We ran HISS on the Au₄Cu₄In(100) surface in I4/m (16.1 Å thick film) (remark: doubtful: it includes the strain energy of another functional's geometry) and found that its specific surface energy is 0.9 J m⁻².
When Au₆Ag₁₅Zn₁₀Ni₂ in C2/m (mid pair) is calculated with vdW-DF2 (remark: doubtful: it includes the strain energy of another functional's geometry), the E_int of the pair (< 0 for attraction) is 0.079 eV.
We ran r2SCAN on the point defect Ni(Ir) in Cr₅Ir in P4/mmm (1 in every 4 substituted) (remark: doubtful) and found that its near-Fermi-level density of states (DOS, window half-width ≈ 0.4 eV) is 0.546 states/eV per atom, its spin polarization near the Fermi level is 70.34 %, its net spin magnetisation per cell is 13.16 Bohr magnetons and its maximum site-projected spin moment is 2.688 Bohr magnetons.
When TaTi2WMo2 in P4/mmm is calculated with LDA (remark: doubtful: it includes the strain energy of another functional's geometry), the TaW₃Mo₂–TaTi₃Mo₂ mixing energy (P4/mmm endmembers as reference) is 10.75 meV atom⁻¹.
When the point defect Al(Ge) in MgPt₇Ge₂Bi₂ in Fmmm (1 in every 4 substituted) is calculated with PBEsol, the near-Fermi-level density of states (DOS, window half-width ≈ 0.4 eV) is 0.554 states/eV per atom.
We ran HSE06 on the (110) surface of Zn2OSe in I-42d (7.2 Å film) and found that its computed band-gap energy is 2.4 eV.
When the point defect Te(S) (site 1 of 4) in SbS₂ in C2/m (6.25% Te doping) is calculated with HSE06+D3 (remark: doubtful: the cells may differ in a second way, such as a distortion that only some of them made, so their differences needn't come from the stated change), the a-axis lattice constant is 15.38 Å, the unit cell dimension b is 4.050 Å, the cell length c is 12.02 Å, the average distance from the dopant site to its 3 nearest neighbors is 2.947 Å and the relative change in volume per atom is 7.629 %.
When the ScMnGe(001) surface in I4/mmm (6.7 Å thick film) is calculated with LDA (remark: doubtful: it includes the strain energy of another functional's geometry), the specific surface energy is 1.0 J m⁻².